When the O/W(110) system after a total O₂ exposure of 3 L at T = 350 K is calculated with r2SCAN (VASP), the adsorption energy of the last O atoms is -4.31 eV and the mean O adsorption energy is -4.26 eV.
When oxygen on a monolayer of Mo on W(110), after 100 L of O2 at 400 K is calculated with r2SCAN (VASP), the adsorption energy of the last O atoms is -3.81 eV and the mean O adsorption energy is -4.13 eV.
We ran the mean of r2SCAN and BEEF-vdW on oxygen on a monolayer of Rh on Ru(0001), after 10 L of O2 at 450 K and found that its adsorption energy of the last O atoms is -1.68 eV and its mean O adsorption energy is -1.78 eV.
When oxygen adsorbed on a single atomic layer of palladium on platinum (111) after a dose of 1 langmuir of O₂ at 450 kelvin is calculated with r2SCAN (VASP), the adsorption energy of the last O atoms is -1.45 eV and the mean O adsorption energy is -1.45 eV.
When the O/Mo(110) system after a total O₂ exposure of 300 L at T = 600 K is calculated with BEEF-vdW (VASP), the adsorption energy of the last O atoms is -3.06 eV and the mean O adsorption energy is -3.61 eV.
We ran r2SCAN (VASP) on oxygen on a monolayer of Pt on Ru(0001), after 1000 L of O2 at 250 K and found that its adsorption energy of the last O atoms is -0.43 eV and its mean O adsorption energy is -0.37 eV.
When oxygen on a monolayer of Pd on Ru(0001), after 30 L of O2 at 200 K is calculated with BEEF-vdW (VASP), the adsorption energy of the last O atoms is -0.62 eV and the mean O adsorption energy is -0.61 eV.
We ran PET-MAD (a learned potential) on the O/Ti(0001) system after a total O₂ exposure of 100 L at T = 350 K and found that its adsorption energy of the last O atoms is -6.80 eV and its mean O adsorption energy is -7.11 eV.
We ran BEEF-vdW (VASP) on the O/Ru(0001) system after a total O₂ exposure of 1000 L at T = 250 K and found that its adsorption energy of the last O atoms is -1.30 eV and its mean O adsorption energy is -2.14 eV.
When oxygen adsorbed on a single atomic layer of rhodium on iridium (111) after a dose of 30 langmuir of O₂ at 400 kelvin is calculated with the mean of r2SCAN and BEEF-vdW, the adsorption energy of the last O atoms is -1.51 eV and the mean O adsorption energy is -1.74 eV.